First-principles data

DFT-HSE06 predicts that the W interstitial in 4H-silicon carbide (space group P63mc, hexagonal) (4H polytype, charge +3, spin 1/2, about Cs symmetry, nucleus: W with 6 C at 1.98 to 2.48 Å and 5 Si at 2.25 to 2.50 Å, part of the defect and with the most spin) has an integrated spin magnetization in the atom's Voronoi volume of 0.421 electrons, a l = 0 projected spin population in the atom's PAW sphere of 0.025 electrons, an integrated p spin density inside the atomic PAW sphere of 0.001 electrons, a d-orbital spin population in the atom's PAW sphere of 0.408 electrons and a f-orbital spin population in the atom's PAW sphere of 0.002 electrons. r²SCAN on HSE06 geometries gives the Sb–vacancy pair (E center) (V_Si–Sb_Si) in diamond cubic silicon (space group Fd-3m, cubic) (charge 0, spin 1/2, about Cs symmetry, nucleus: Si with 4 Si at 2.36 Å, 5.92 Å from the atom with the most spin) (remark: the ground state is unsure) an integrated spin magnetization in the atom's Voronoi volume of 0.016 electrons.